crystal, space group, functional, compression modulus [GPa]
ScInS3, C2/m, r²SCAN+rVV10, 64